LDA run on trigonal Zr₃Hf₂N₄ (space group P3̄m1) finished: DOS within ~0.2 eV of EF = 0.521 states/eV per atom
WC run on cubic Al₇Ti (space group Fm3̄m) finished: DOS within ~0.2 eV of EF = 0.653 states/eV per atom
HSE06 run on tetragonal Mn₂B (space group I4/mcm), -1% isotropic strain within the (100) plane finished: DOS within ~0.2 eV of EF = 0.435 states/eV per atom, strain-induced change in total energy = 3.314 meV/atom, average in-plane stress (σxx + σyy)/2 (tensile > 0) = -6.549 GPa
HSE06 run on rhombohedral InGa₃BBi₅ (space group R3m), constrained to the InGa₃BSb₅ lattice finished: DOS within ~0.2 eV of EF = 0.066 states/eV per atom
r²SCAN run on tetragonal PdPt₆Ti (space group P4/mmm), +1% isotropic strain within the (001) plane finished: DOS within ~0.2 eV of EF = 0.879 states/eV per atom, strain-induced change in total energy = 2.581 meV/atom, average in-plane stress (σxx + σyy)/2 (tensile > 0) = 2.653 GPa
HISS+SOC run on rhombohedral PtSrGe₂ (space group R3̄m) finished: DOS within ~0.2 eV of EF = 0.250 states/eV per atom, mean carrier speed at the Fermi energy = 8.534 10⁵ m/s
GGA-PBEsol run on rhombohedral La₂Ge₂Te (space group R3̄m) finished: DOS within ~0.2 eV of EF = 0.400 states/eV per atom
r²SCAN run on cubic Nb₃Sb (space group Pm3̄n), at a pressure of 8 GPa (remark: doubtful) finished: DOS within ~0.2 eV of EF = 0.495 states/eV per atom
r²SCAN run on tetragonal InV₂ (space group I4/mmm), -3% isotropic strain within the (001) plane finished: DOS within ~0.2 eV of EF = 0.598 states/eV per atom, mean carrier speed at the Fermi energy = 4.025 10⁵ m/s, average in-plane stress (σxx + σyy)/2 (tensile > 0) = -9.256 GPa
HSE06 run on orthorhombic AlPt₂Sc₃ (space group Immm), -3% isotropic strain within the (001) plane finished: DOS within ~0.2 eV of EF = 0.436 states/eV per atom, strain-induced change in total energy = 20.08 meV/atom, average in-plane stress (σxx + σyy)/2 (tensile > 0) = -5.926 GPa
r2SCAN+D3(BJ)+SOC run on WRhAl (space group P3112) finished: DOS within ~0.2 eV of EF = 0.516 states/eV per atom
GGA-PBEsol run on TiHfZn4 (space group F-43m), on the lattice of TiNbZn4 finished: DOS within ~0.2 eV of EF = 0.718 states/eV per atom, degree of spin polarisation around EF = -32.28 %, highest spin magnetic moment among all atomic sites = 1.037 μB
GGA-PBEsol run on tetragonal PbSn₂Si₅ (space group P4̄2m), -2.25% strain applied along the [001] axis finished: DOS within ~0.2 eV of EF = 0.030 states/eV per atom, strain-induced change in total energy = 2.830 meV/atom, uniaxial stress σ (positive in tension) = -1.534 GPa
r2SCAN-L run on PtPd2 (space group Cmcm), -3% uniaxial strain along [001] finished: DOS within ~0.2 eV of EF = 1.949 states/eV per atom, strain-induced change in total energy = 2.316 meV/atom, uniaxial stress σ (positive in tension) = -1.727 GPa
LDA run on cubic Sc₃GeO (space group Pm3̄m), constrained to the Sc₃SnO lattice finished: DOS within ~0.2 eV of EF = 0.947 states/eV per atom
vdW-DF3-opt2 run on orthorhombic GaAgSe₂ (space group Pmn2₁) finished: DOS within ~0.2 eV of EF = 0.062 states/eV per atom